Computed values

## gas-phase dissociative electron attachment e⁻ + SbHMe → SbH + CH3⁻
ωB97M-V//ωB97X-D3(BJ) results
remark: not checked against measurements
thermodynamic threshold energy at 0 K: 2.18 eV

## gas-phase electron-impact dissociative ionization e + SiFBrI2 → SiBrI2⁺ + F + 2e
CCSD(T)//ωB97X-D3(BJ) results
remark: not checked against measurements
thermodynamic threshold energy at 0 K: 13.57 eV